crystal	space group	functional	density of states within about 0.2 eV of the Fermi level [states/eV per atom]
orthorhombic Ru3CN2	#38	DFT (r2SCAN)	0.587